{"compound": "Ge5Si", "space_group": "P3m1, trigonal", "system": "-1% equibiaxial strain in (0001)", "method": "HSE06", "computed bandgap energy [eV]": 0.89}